SevenNet-l3i5 (machine-learned potential) gives Hf4CO3 (Pm-3m) (remark: without LO-TO splitting) a top zone-centre optical mode of 586 cm-1.